DFT-PBEsol predicts that the (110) surface of CdHg2Se2Te (space group Cmc21) (6.6 Å film) has an EA of 4.20 eV. r2SCAN+D3(BJ)-ATM predicts that the (010) face of monoclinic ordered In0.25Al0.75P0.75As0.25 (space group #8) (6.0 Å film) has an EA of 4.87 eV. DFT-r2SCAN gives a substitutional sodium impurity at the gold site (Na_{Au}) (next to 10 Au and 2 Sn) in ζ′-Au5Sn (1 in 20) an electronic DOS in a window of about ±0.4 eV centered on the Fermi energy of 0.262 states/eV per atom. r2SCAN+SOC gives a neutral palladium-site vacancy (V_{Pd}) (site 1 of 3) in orthorhombic Pd5Au2Cu (space group #55) (32-atom cell) an electronic DOS in a window of about ±0.4 eV centered on the Fermi energy of 1.028 states/eV per atom.